Relaxed structures from a DFT study of these cases:
- C on O's site with added H near the interface of amorphous Al2O3 on β-Ga2O3(-201)
- C on O's site near the interface of amorphous Al2O3 on β-Ga2O3(-201)

They can include metastable forms and reference structures, such as a clean host or a free molecule. Learned potentials proposed many of the starting structures, and made any amorphous part.

A periodic cell (Al48CGa60O161, charge -2), relaxed in HSE06:
270
Lattice="10.5862 0 0 0.3246 10.5813 0 0 0 25.3893" pbc="T T T"
Al 0.482 9.915 0.022
Ga 5.984 8.667 0.117
Ga 3.7 6.624 0.23
Ga 7.849 0.131 0.419
Ga 9.892 2.224 0.361
Ga 1.715 4.205 0.459
O 3.405 4.822 0.81
O 5.475 6.913 0.753
O 7.641 9.047 0.991
O 1.013 2.628 1.057
O 0.437 5.493 1.051
O 4.787 9.931 1.09
O 9.616 0.44 1.16
O 6.671 1.422 1.244
O 3.907 1.882 1.24
O 6.226 3.999 1.164
O 8.426 6.116 1.159
O 2.636 7.668 1.275
O 10.526 8.465 1.287
O 1.872 10.395 1.298
O 8.826 3.375 1.389
Ga 6.472 5.864 2.027
Ga 4.364 3.737 2.108
Ga 2.104 1.568 2.225
Ga 8.721 7.993 2.162
Ga 3.243 9.243 2.172
Ga 1.075 7.158 2.255
Ga 5.085 0.774 2.437
Ga 7.287 2.886 2.497
Ga 9.398 4.927 2.492
Ga 10.884 10.069 2.617
O 2.776 3.188 3.136
O 4.956 5.295 3.112
O 7.143 7.343 3.119
O 9.936 6.694 3.242
O 3.332 0.346 3.283
O 5.526 2.499 3.34
O 7.692 4.621 3.359
O 2.121 5.986 3.413
O 4.33 8.137 3.397
O 1.527 8.794 3.393
O 9.29 9.41 3.404
O 6.5 10.2 3.449
O 0.658 1.044 3.45
O 8.375 1.716 3.533
O 10.574 3.885 3.517
Ga 3.817 6.463 4
Ga 6.019 8.5 4.026
Ga 7.83 0.062 4.115
Ga 10.044 2.23 4.123
Ga 1.693 4.325 4.094
Ga 9.805 6.853 5.135
Ga 3.222 0.475 5.162
Ga 5.427 2.593 5.248
Ga 7.612 4.735 5.243
Ga 1.44 8.898 5.252
O 4.945 0.874 5.613
O 9.344 5.16 5.644
O 7.155 3.019 5.66
O 0.917 7.215 5.699
O 3.133 9.364 5.705
O 7.752 0.163 5.926
O 9.956 2.336 5.945
O 1.557 4.441 5.94
O 3.716 6.555 5.884
O 5.91 8.646 5.89
O 2.144 1.679 6
O 4.278 3.803 5.959
O 6.451 5.917 5.967
O 8.652 7.987 5.967
O 10.864 10.109 5.954
Ga 10.374 4.116 6.945
Ga 6.284 10.403 6.917
Ga 0.552 1.095 6.991
Ga 8.169 1.978 6.973
Ga 4.928 5.305 7.026
Ga 1.949 6.191 6.973
Ga 7.11 7.41 7.029
Ga 4.133 8.306 6.963
Ga 9.279 9.553 6.975
Ga 2.8 3.182 7.082
O 6.552 1.38 7.78
O 9.377 0.715 7.92
O 8.804 3.573 7.855
O 2.54 7.766 7.941
O 4.733 9.862 7.942
O 0.975 2.872 7.991
O 3.14 4.994 8.016
O 0.383 5.647 7.979
O 5.3 7.088 8.002
O 7.481 9.173 7.981
O 1.617 0.042 8.203
O 5.965 4.26 8.241
O 10.31 8.475 8.195
O 3.919 2.173 8.272
O 8.118 6.303 8.252
Ga 3.319 0.528 8.772
Ga 9.788 6.81 8.801
Ga 1.402 8.962 8.77
Ga 7.657 4.572 8.928
Ga 5.774 2.549 9.006
Ga 9.028 1.017 9.785
Ga 0.707 3.042 9.847
Ga 7.317 9.39 9.849
Ga 2.958 5.127 9.894
Ga 5.161 7.244 9.88
C 7.684 2.322 10.218
O 0.209 1.356 10.369
O 2.385 3.482 10.435
O 9.011 9.84 10.376
O 4.624 5.604 10.489
O 6.825 7.732 10.452
O 3.051 0.627 10.627
O 10.16 4.284 10.606
O 3.965 8.421 10.639
O 1.23 9.099 10.623
O 6.074 10.546 10.578
O 7.417 5.054 10.749
O 1.798 6.329 10.691
O 9.666 7.034 10.657
O 5.08 2.848 10.761
Ga 8.526 3.576 11.497
Ga 1.281 0.301 11.571
Ga 6.433 1.556 11.564
Ga 10.032 8.771 11.622
Ga 4.569 9.995 11.631
Ga 3.454 2.439 11.686
Ga 0.181 5.779 11.692
Ga 2.402 7.878 11.666
Ga 5.628 4.544 11.785
Ga 7.84 6.656 11.753
O 1.893 1.82 12.629
O 10.652 10.311 12.618
O 4.66 1.165 12.733
O 4.029 3.989 12.75
O 8.477 8.231 12.657
O 2.821 9.629 12.671
O 7.439 0.488 12.843
O 9.605 2.617 12.804
O 6.841 3.393 12.81
O 9.112 5.528 12.818
O 6.255 6.116 12.775
O 0.65 7.585 12.789
O 1.208 4.71 12.892
O 5.605 8.948 12.878
O 3.384 6.883 13.006
Ga 9.149 0.926 13.309
Ga 0.72 3.019 13.351
Ga 7.302 9.389 13.397
Ga 2.874 5.186 13.481
Ga 5.087 7.306 13.494
Al 2.754 9.759 14.423
Al 4.631 1.241 14.512
Al 6.844 3.423 14.56
Al 9.116 5.532 14.6
Al 0.525 7.677 14.581
O 6.25 1.795 15.038
O 4.396 10.191 14.981
O 8.51 3.917 15.117
O 1.254 0.252 15.162
O 9.044 1.002 15.171
O 0.675 2.902 15.193
O 10.746 6.024 15.156
O 2.124 8.27 15.168
O 5.621 4.561 15.27
O 2.822 5.072 15.298
O 7.227 9.517 15.258
O 3.486 2.334 15.379
O 7.988 6.704 15.357
O 5.296 7.406 15.35
O 9.955 8.78 15.407
Al 6.399 6.102 15.937
Al 1.815 1.733 15.99
Al 7.282 0.692 16.099
Al 4.022 3.925 16.112
Al 9.615 2.753 16.192
Al 5.536 9.085 16.171
Al 10.471 10.384 16.151
Al 8.431 8.314 16.416
Al 1.342 5.208 16.461
Al 2.309 8.349 16.956
O 5.619 0.14 17.085
O 0.072 1.393 17.123
O 7.958 2.268 17.082
O 10.49 4.189 17.188
O 8.694 10.228 17.233
O 3.915 9.071 17.283
O 6.891 5.277 17.419
O 1.495 6.822 17.374
O 6.736 8.104 17.35
O 2.567 1.059 17.546
O 2.646 4.227 17.466
O 1.002 9.475 17.464
O 5.078 3.518 17.695
O 9.293 7.218 17.72
Al 4.058 0.165 17.909
Al 6.955 3.423 18.084
Al 1.043 0.446 18.276
Al 8.186 5.97 18.356
Al 3.809 4.136 18.744
Al 0.31 7.445 18.689
Al 7.786 0.564 18.8
Al 10.209 4.127 18.911
O 8.458 4.284 18.971
Al 6.626 8.298 19.112
O 6.621 1.935 19.182
O 10.698 5.763 19.563
O 4.348 0.464 19.665
O 4.174 5.577 19.686
O 7.474 6.829 19.727
O 2.107 7.926 19.654
O 4.925 8.356 19.719
O 7.545 9.656 19.708
O 1.155 0.198 19.948
O 9.134 0.701 19.884
O 0.446 2.897 19.87
O 10.302 8.602 19.931
O 3.478 2.959 20.021
Al 3.612 7.195 20.128
Al 5.208 2.079 20.28
Al 1.925 3.077 20.824
Al 1.234 9.127 20.841
Al 4.414 9.73 20.792
Al 10.514 1.287 20.899
Al 9.055 9.624 20.861
O 5.806 3.726 20.987
Al 0.321 5.824 21.308
Al 5.027 5.306 21.354
Al 7.987 6.504 21.392
O 1.66 4.663 21.679
O 9.233 5.239 21.834
O 4.1 6.875 21.809
O 2.92 9.445 21.768
O 8.651 8.035 21.923
O 10.602 10.252 21.91
O 5.404 1.478 21.974
O 1.567 1.832 21.958
O 0.903 7.314 22.012
O 6.412 6.243 22.077
O 5.548 9.33 22.077
O 9.493 2.211 22.238
O 8.151 10.555 22.318
Al 6.168 0.074 22.745
Al 5.612 3.135 22.774
O 4.293 4.415 22.781
Al 5.493 7.656 22.821
Al 8.892 3.735 22.903
Al 9.272 0.643 23.218
Al 2.648 4.754 23.176
O 7.199 3.686 23.502
Al 3.123 9.408 23.557
Al 1.746 1.712 23.68
Al 0.995 7.36 23.739
Al 8.642 8.281 23.673
O 6.929 7.965 23.975
O 3.07 0.53 24.1
O 2.066 3.4 24.149
O 2.221 6.133 24.211
O 9.88 7.029 24.24
O 4.29 8.165 24.18
O 0.25 1.013 24.349
O 1.546 8.943 24.25
O 5.286 2.403 24.412
O 9.764 4.149 24.392
O 9.437 9.713 24.386
O 6.212 10.49 24.493
O 8.281 1.651 24.674
Al 4.512 0.95 25.155
Al 6.836 2.854 25.165
Al 9.615 5.64 25.301

A periodic cell (Al48Ga60O162), relaxed in r2SCAN:
270
Lattice="10.5862 0 0 0.3246 10.5813 0 0 0 25.3893" pbc="T T T"
Al 0.465 9.934 0.027
Ga 5.975 8.679 0.123
Ga 3.683 6.657 0.216
Ga 9.883 2.254 0.346
Ga 7.833 0.142 0.418
Ga 1.695 4.234 0.443
O 3.383 4.854 0.823
O 5.453 6.94 0.785
O 7.61 9.075 1.035
O 0.989 2.67 1.086
O 0.403 5.515 1.073
O 4.769 9.95 1.104
O 9.597 0.467 1.177
O 3.886 1.909 1.239
O 6.211 4.017 1.161
O 8.393 6.133 1.164
O 6.657 1.431 1.265
O 2.615 7.691 1.284
O 10.494 8.49 1.31
O 1.854 10.427 1.314
O 8.818 3.384 1.409
Ga 6.462 5.881 2.021
Ga 4.346 3.759 2.088
Ga 2.084 1.599 2.23
Ga 1.046 7.184 2.246
Ga 8.697 8.022 2.185
Ga 3.22 9.273 2.167
Ga 5.076 0.789 2.419
Ga 7.277 2.894 2.483
Ga 9.389 4.944 2.479
Ga 10.849 10.109 2.629
O 4.946 5.306 3.13
O 2.77 3.207 3.165
O 7.128 7.357 3.156
O 3.324 0.382 3.298
O 5.511 2.523 3.335
O 9.902 6.713 3.26
O 7.673 4.635 3.359
O 2.08 6.027 3.428
O 4.295 8.184 3.417
O 1.496 8.83 3.408
O 0.636 1.074 3.488
O 9.266 9.444 3.455
O 6.463 10.252 3.51
O 8.334 1.761 3.599
O 10.53 3.926 3.57
Ga 3.792 6.493 3.959
Ga 5.995 8.531 4.017
Ga 1.668 4.354 4.072
Ga 7.802 0.097 4.157
Ga 10.018 2.261 4.151
Ga 9.762 6.884 5.133
Ga 3.201 0.523 5.156
Ga 5.386 2.649 5.195
Ga 7.568 4.77 5.209
Ga 1.389 8.956 5.25
O 4.903 0.959 5.717
O 9.274 5.208 5.727
O 0.859 7.279 5.74
O 7.083 3.082 5.75
O 3.076 9.433 5.75
O 4.231 3.844 5.939
O 1.502 4.489 5.936
O 6.417 5.965 5.944
O 3.675 6.606 5.865
O 8.616 8.058 5.947
O 5.871 8.71 5.899
O 7.695 0.26 5.997
O 2.07 1.719 5.964
O 9.88 2.391 5.998
O 10.801 10.169 5.981
Ga 4.862 5.384 6.944
Ga 4.109 8.353 6.941
Ga 0.513 1.137 6.988
Ga 8.115 2.029 7.014
Ga 2.689 3.254 6.976
Ga 10.299 4.145 6.987
Ga 1.909 6.234 6.956
Ga 7.062 7.491 6.96
Ga 9.242 9.591 6.988
Ga 6.264 10.484 6.974
O 9.326 0.779 8.004
O 6.556 1.445 8.006
O 0.928 2.903 7.994
O 8.741 3.574 8.014
O 3.116 5.025 7.986
O 0.36 5.661 8.005
O 5.288 7.126 7.975
O 2.537 7.78 7.956
O 7.469 9.231 7.99
O 4.726 9.892 7.98
O 1.553 0.065 8.215
O 3.734 2.192 8.206
O 5.903 4.322 8.209
O 8.095 6.425 8.213
O 10.281 8.524 8.217
Ga 3.25 0.507 8.762
Ga 5.414 2.648 8.79
Ga 7.586 4.763 8.804
Ga 9.788 6.85 8.792
Ga 1.393 8.962 8.772
Ga 5.18 7.259 9.842
Ga 9.205 0.916 9.861
Ga 0.798 3.049 9.854
Ga 2.989 5.157 9.855
Ga 7.356 9.369 9.853
O 0.317 1.362 10.406
O 2.5 3.473 10.402
O 4.682 5.591 10.431
O 6.872 7.689 10.42
O 9.048 9.812 10.413
O 3.13 0.643 10.621
O 8.046 2.119 10.626
O 10.222 4.246 10.624
O 4.013 8.447 10.609
O 1.264 9.096 10.63
O 6.194 10.579 10.603
O 5.303 2.778 10.652
O 7.479 4.898 10.67
O 1.834 6.346 10.654
O 9.675 6.995 10.657
Ga 1.362 0.285 11.625
Ga 6.49 1.533 11.641
Ga 4.65 9.989 11.62
Ga 3.541 2.416 11.659
Ga 8.675 3.662 11.654
Ga 5.707 4.535 11.706
Ga 0.267 5.771 11.68
Ga 7.898 6.637 11.707
Ga 2.464 7.878 11.656
Ga 10.093 8.741 11.662
O 1.994 1.814 12.637
O 10.715 10.291 12.627
O 4.74 1.176 12.708
O 6.938 3.302 12.732
O 4.136 3.962 12.664
O 6.332 6.073 12.703
O 8.536 8.18 12.663
O 2.884 9.616 12.662
O 7.527 0.453 12.832
O 9.722 2.587 12.83
O 1.306 4.686 12.847
O 9.126 5.42 12.768
O 0.693 7.54 12.778
O 5.689 8.918 12.827
O 3.469 6.852 12.942
Ga 9.226 0.907 13.346
Ga 0.83 3.008 13.389
Ga 7.374 9.358 13.411
Ga 2.975 5.157 13.453
Ga 5.167 7.278 13.461
Al 2.798 9.739 14.432
Al 4.674 1.215 14.512
Al 6.893 3.385 14.53
Al 9.145 5.499 14.592
Al 0.569 7.647 14.593
O 4.457 10.156 14.935
O 6.303 1.764 14.993
O 1.303 0.254 15.141
O 8.551 3.878 15.07
O 0.196 5.978 15.11
O 9.092 0.988 15.183
O 0.746 2.926 15.218
O 5.673 4.535 15.204
O 2.172 8.241 15.153
O 2.888 5.055 15.263
O 8.02 6.683 15.311
O 5.34 7.379 15.307
O 7.271 9.497 15.252
O 3.532 2.314 15.35
O 9.994 8.76 15.393
Al 6.44 6.075 15.916
Al 1.864 1.723 16.008
Al 7.312 0.679 16.11
Al 4.07 3.901 16.093
Al 9.647 2.738 16.209
Al 5.568 9.059 16.16
Al 10.507 10.36 16.169
Al 1.364 5.159 16.44
Al 8.467 8.298 16.422
Al 2.347 8.314 16.959
O 5.65 0.134 17.057
O 0.115 1.381 17.121
O 7.977 2.26 17.062
O 10.482 4.181 17.183
O 8.729 10.205 17.231
O 1.511 6.786 17.341
O 6.754 8.083 17.333
O 3.955 9.052 17.255
O 2.652 4.171 17.425
O 6.935 5.25 17.39
O 1.046 9.462 17.449
O 2.612 1.041 17.545
O 5.098 3.515 17.66
O 9.316 7.193 17.7
Al 4.099 0.144 17.914
Al 6.978 3.404 18.087
Al 1.083 0.432 18.284
Al 8.215 5.943 18.359
Al 3.813 4.111 18.72
Al 0.333 7.42 18.687
Al 7.797 0.537 18.814
Al 10.221 4.102 18.916
O 8.467 4.253 18.983
Al 6.63 8.269 19.108
O 6.627 1.912 19.165
O 10.709 5.744 19.554
O 2.106 7.903 19.624
O 4.372 0.439 19.665
O 4.177 5.556 19.659
O 7.485 6.804 19.718
O 4.926 8.336 19.71
O 7.547 9.631 19.703
O 9.146 0.687 19.887
O 0.468 2.87 19.858
O 10.302 8.582 19.92
O 1.17 0.171 19.954
O 3.491 2.934 19.999
Al 3.611 7.171 20.112
Al 5.218 2.061 20.279
Al 1.943 3.063 20.82
Al 1.233 9.101 20.848
Al 4.415 9.708 20.795
Al 10.53 1.272 20.901
Al 9.057 9.602 20.864
O 5.818 3.714 20.971
Al 5.033 5.293 21.338
Al 0.331 5.817 21.303
Al 7.99 6.492 21.392
O 1.669 4.654 21.671
O 9.244 5.235 21.836
O 4.09 6.856 21.799
O 2.916 9.423 21.769
O 8.646 8.03 21.925
O 10.603 10.237 21.919
O 5.398 1.469 21.978
O 1.576 1.819 21.956
O 0.907 7.32 22.002
O 6.411 6.234 22.074
O 5.546 9.311 22.085
O 9.499 2.207 22.237
O 8.146 10.548 22.318
Al 6.162 0.063 22.747
Al 5.611 3.13 22.765
O 4.294 4.404 22.768
Al 5.486 7.636 22.826
Al 8.895 3.733 22.897
Al 9.264 0.642 23.214
Al 2.652 4.753 23.172
O 7.197 3.699 23.494
Al 3.106 9.404 23.559
Al 1.742 1.714 23.68
Al 0.981 7.365 23.735
Al 8.628 8.285 23.675
O 6.92 7.956 23.993
O 3.059 0.525 24.105
O 2.065 3.401 24.154
O 2.195 6.126 24.217
O 9.868 7.035 24.241
O 4.27 8.151 24.189
O 1.528 8.947 24.263
O 0.241 1.022 24.36
O 5.276 2.413 24.412
O 9.758 4.141 24.41
O 9.415 9.722 24.403
O 6.204 10.492 24.504
O 8.263 1.667 24.679
Al 4.494 0.966 25.148
Al 6.825 2.878 25.15
Al 9.587 5.652 25.299

A periodic cell (Al48CGa60HO161, charge +3), relaxed in r2SCAN:
271
Lattice="10.5862 0 0 0.3246 10.5813 0 0 0 25.3893" pbc="T T T"
Al 0.479 9.943 0.018
Ga 5.991 8.683 0.125
Ga 3.702 6.663 0.194
Ga 9.91 2.27 0.332
Ga 7.856 0.143 0.421
Ga 1.712 4.247 0.416
O 3.397 4.866 0.832
O 5.465 6.949 0.808
O 1.013 2.692 1.104
O 0.412 5.523 1.072
O 7.611 9.091 1.073
O 4.787 9.948 1.125
O 9.617 0.48 1.193
O 3.906 1.915 1.241
O 6.238 4.012 1.154
O 8.406 6.131 1.159
O 6.678 1.417 1.294
O 2.641 7.686 1.284
O 10.512 8.504 1.311
O 1.884 10.44 1.315
O 8.868 3.375 1.447
Ga 6.492 5.877 1.997
Ga 4.367 3.765 2.063
Ga 3.235 9.277 2.146
Ga 2.12 1.609 2.216
Ga 1.064 7.182 2.207
Ga 8.727 8.024 2.163
Ga 5.107 0.784 2.397
Ga 7.308 2.895 2.459
Ga 9.418 4.954 2.46
Ga 10.881 10.116 2.616
O 4.978 5.297 3.144
O 2.818 3.206 3.197
O 9.927 6.733 3.242
O 7.17 7.343 3.166
O 3.373 0.403 3.322
O 5.541 2.524 3.333
O 7.7 4.632 3.356
O 2.087 6.051 3.436
O 4.302 8.203 3.432
O 1.534 8.839 3.393
O 0.686 1.073 3.496
O 9.303 9.446 3.479
O 8.341 1.791 3.65
O 10.551 3.962 3.588
O 6.461 10.277 3.577
Ga 3.808 6.5 3.906
Ga 6.02 8.523 3.947
Ga 1.695 4.369 4.039
Ga 7.831 0.105 4.131
Ga 10.059 2.275 4.075
Ga 5.424 2.674 5.149
Ga 9.793 6.942 5.089
Ga 3.26 0.55 5.155
Ga 7.611 4.797 5.182
Ga 1.442 8.976 5.214
O 9.3 5.279 5.72
O 4.947 1.023 5.846
O 7.089 3.125 5.807
O 0.875 7.324 5.758
O 3.111 9.472 5.782
O 9.962 2.42 5.948
O 1.538 4.515 5.932
O 6.461 5.983 5.944
O 3.684 6.613 5.856
O 5.888 8.683 5.872
O 7.682 0.312 6.013
O 2.144 1.732 6.009
O 8.644 8.104 5.955
O 10.858 10.187 5.967
O 4.31 3.811 6.05
Ga 6.283 10.323 6.82
Ga 8.284 2.077 6.857
Ga 10.366 4.215 6.926
Ga 4.88 5.448 6.894
Ga 1.933 6.264 6.942
Ga 7.108 7.491 6.935
Ga 4.108 8.356 6.938
Ga 0.58 1.139 6.969
Ga 2.684 3.291 6.982
Ga 9.303 9.614 6.957
O 9.391 0.778 7.936
O 8.808 3.685 7.918
O 0.935 2.915 7.999
O 3.128 5.018 8.006
O 0.405 5.692 8.022
O 5.292 7.142 7.964
O 2.569 7.787 7.974
O 7.464 9.284 7.995
O 4.79 9.911 7.993
O 5.949 4.46 8.227
O 8.128 6.516 8.248
O 10.307 8.572 8.231
O 1.595 0.095 8.264
O 6.873 1.663 8.269
O 3.74 2.221 8.303
Ga 5.385 2.804 8.534
Ga 3.302 0.494 8.794
Ga 7.661 4.851 8.785
Ga 9.843 6.894 8.79
Ga 1.428 8.98 8.765
H 8.008 2.877 9.452
C 7.424 1.972 9.579
Ga 9.087 0.752 9.782
Ga 0.678 2.999 9.84
Ga 5.113 7.177 9.817
Ga 2.937 5.084 9.861
Ga 7.259 9.313 9.857
O 6.247 2.388 10.312
O 0.133 1.324 10.418
O 2.413 3.395 10.416
O 4.67 5.476 10.421
O 6.79 7.631 10.419
O 8.975 9.688 10.416
O 3.934 8.354 10.592
O 1.227 9.066 10.632
O 3.086 0.639 10.664
O 10.13 4.206 10.666
O 7.47 4.889 10.703
O 1.808 6.291 10.66
O 9.654 6.962 10.67
O 6.089 10.457 10.71
Ga 1.242 0.21 11.602
Ga 4.531 9.847 11.625
Ga 0.261 5.762 11.683
Ga 7.855 6.686 11.705
Ga 2.402 7.819 11.685
Ga 10.049 8.685 11.676
Ga 3.261 2.346 11.774
Ga 5.71 4.636 11.801
Ga 6.252 1.36 11.905
Ga 8.649 3.879 11.894
O 4.108 3.888 12.531
O 10.647 10.227 12.639
O 1.789 1.73 12.676
O 6.888 3.272 12.715
O 8.495 8.161 12.687
O 2.83 9.566 12.664
O 7.516 0.388 12.781
O 4.597 1.236 12.755
O 9.591 2.521 12.752
O 1.27 4.609 12.818
O 9.1 5.468 12.828
O 6.32 6.102 12.762
O 0.671 7.5 12.79
O 3.457 6.764 12.916
O 5.629 8.881 12.862
Ga 9.193 0.841 13.392
Ga 0.677 2.989 13.416
Ga 2.933 5.087 13.449
Ga 5.095 7.266 13.547
Ga 7.32 9.3 13.464
Al 2.732 9.729 14.451
Al 4.602 1.196 14.618
Al 6.861 3.371 14.595
Al 0.536 7.645 14.637
Al 9.103 5.536 14.676
O 6.263 1.73 14.931
O 4.394 10.13 14.919
O 8.532 3.886 15.019
O 1.234 0.251 15.134
O 10.756 5.971 15.117
O 9.031 0.964 15.19
O 0.651 2.903 15.215
O 5.631 4.531 15.2
O 2.846 5.014 15.242
O 2.138 8.231 15.176
O 7.955 6.701 15.338
O 7.214 9.496 15.274
O 3.455 2.317 15.363
O 5.271 7.365 15.367
O 9.938 8.754 15.407
Al 1.778 1.708 16.032
Al 6.39 6.077 15.97
Al 7.245 0.69 16.148
Al 4.017 3.894 16.133
Al 9.595 2.752 16.239
Al 5.506 9.058 16.211
Al 10.452 10.351 16.201
Al 1.331 5.171 16.477
Al 8.417 8.3 16.474
O 5.557 0.179 17.007
O 7.894 2.322 16.972
Al 2.303 8.324 17.011
O 0.054 1.387 17.126
O 10.45 4.181 17.188
O 1.458 6.792 17.338
O 3.91 9.071 17.272
O 8.664 10.225 17.258
O 2.633 4.204 17.437
O 6.911 5.24 17.412
O 6.707 8.102 17.363
O 0.995 9.481 17.454
O 2.546 1.049 17.554
O 5.065 3.505 17.659
O 9.275 7.182 17.713
Al 4.038 0.164 17.939
Al 6.946 3.397 18.107
Al 1.019 0.444 18.318
Al 8.199 5.917 18.395
Al 3.797 4.118 18.742
Al 0.299 7.4 18.713
Al 7.774 0.49 18.887
Al 10.204 4.08 18.935
O 8.448 4.218 18.984
O 6.619 1.881 19.147
Al 6.601 8.242 19.153
O 10.677 5.727 19.559
O 2.088 7.891 19.599
O 4.358 0.436 19.673
O 4.171 5.562 19.662
O 7.465 6.778 19.742
O 4.9 8.332 19.725
O 7.529 9.599 19.746
O 0.467 2.841 19.845
O 9.152 0.663 19.899
O 10.287 8.567 19.933
O 1.166 0.147 19.972
O 3.481 2.923 19.996
Al 3.588 7.167 20.133
Al 5.208 2.051 20.28
Al 1.936 3.049 20.82
Al 4.403 9.706 20.81
Al 10.534 1.25 20.926
O 5.816 3.707 20.944
Al 1.226 9.08 20.861
Al 9.058 9.571 20.901
Al 5.032 5.288 21.337
Al 0.325 5.806 21.311
Al 7.984 6.473 21.419
O 1.662 4.643 21.662
O 9.245 5.22 21.848
O 4.08 6.842 21.814
O 2.907 9.401 21.773
O 8.648 8.01 21.939
O 10.599 10.216 21.94
O 5.406 1.46 21.974
O 1.57 1.804 21.956
O 0.915 7.312 21.995
O 6.404 6.222 22.094
O 5.532 9.304 22.102
O 9.5 2.191 22.242
O 8.146 10.527 22.336
Al 5.615 3.123 22.749
Al 6.159 0.053 22.755
O 4.296 4.386 22.754
Al 5.484 7.625 22.836
Al 8.902 3.719 22.897
Al 9.262 0.635 23.222
Al 2.658 4.75 23.155
O 7.201 3.693 23.478
Al 3.111 9.394 23.56
Al 1.75 1.708 23.676
Al 0.99 7.361 23.73
Al 8.632 8.286 23.683
O 6.926 7.955 24.007
O 3.064 0.517 24.105
O 2.076 3.396 24.146
O 2.193 6.11 24.221
O 9.877 7.036 24.243
O 4.271 8.136 24.205
O 1.534 8.941 24.27
O 0.248 1.025 24.369
O 5.281 2.414 24.407
O 9.761 4.121 24.424
O 9.414 9.726 24.425
O 6.206 10.492 24.517
O 8.269 1.676 24.694
Al 4.495 0.973 25.132
Al 6.832 2.88 25.119
Al 9.597 5.649 25.285
